First-principles data

[DFT (LDA)] Na2Ga2S3Se [R3m]: computed band gap = 0.00 eV
[TASK] stannite Ag2ZnSiSe4 [I-42m], -1.5% biaxial strain in the (001) plane, other dimensions held: computed band gap = 1.74 eV
[hybrid DFT (HSE06)] C4CoFeMn2 [I-4], uniaxial strain ∥ [001]: -2.4%: computed band gap = 0.00 eV
[hybrid DFT (HSE06)] Ag4Tl4S6TeSe [P1], +3.6% uniaxial strain along [001]: computed band gap = 0.28 eV